H2S on the fully Ge–H terminated Ge(111) surface, undissociated, 0.80 molecules/nm² by r2SCAN+rVV10 -> shortest nonbonded S···H distance between adsorbate S and surface H 2.94 Å, largest change in sulfur-hydrogen bond length on adsorption 0.002 Å